Calculated properties

Compound  Space group  System  Functional  Result
Sc2MnAgC  P4/mmm  -  PBEsol+DMFT  largest lasting moment of a d shell in the paramagnet 2.522 μB; largest instantaneous moment of a d shell 2.957 μB
Al$_{3}$CuNiPdZr$_{3}$  P$\bar{6}$, No. 174  +0.75% equibiaxial strain in (11$\bar{2}$0)  HSEsol+SOC  calculated band gap 0.00 eV
vanadium molybdenum fluoride (VMoF$_{6}$)  R$\bar{3}$, No. 148  -  hybrid DFT (HSE06)  largest spin moment on one atom 2.616 μB
intermetallic FeNi$_{5}$Al$_{2}$  I4/mmm, No. 139  -  PET-OMat-S (machine-learned potential)  formation energy -0.37 eV/atom
RbCuAg2Se2  C2/m  -  PET-OMat-S (machine-learned potential)  bulk modulus 12 GPa
intermetallic Hf$_{3}$FeIr$_{2}$  P4/mmm, No. 123  -  SOGGA  spin polarisation near the Fermi level 27.45 %; largest spin moment on one atom 0.976 μB
Ni5Pd  P4/mmm  -  hybrid DFT (HSE06)  net magnetic moment 0.80 μB/atom
barium cadmium bismuth fluoride (BaCdBiF)  P4/nmm, No. 129  -  hybrid DFT (HSE06)  calculated band gap 0.81 eV